Simulation summary

Within PBE0-D3(BJ), the gas-phase reaction Co(acac)(CO)2 → Co(CO)2 + acac (acac: acetylacetonato) (remark: a ground state's spin is unsure) is found to have a shortest Co-O bond to the ligand that leaves, measured in the reactant before dissociation of 1.907 Å, a longest Co-O contact to the leaving ligand before dissociation, in the reactant of 1.997 Å, a summed Wiberg-Mayer bond order to the departing ligand of 0.51, a q_Bader(leaving ligand) in the reactant of -0.70 e and a De to unrelaxed fragments of 502 kJ/mol.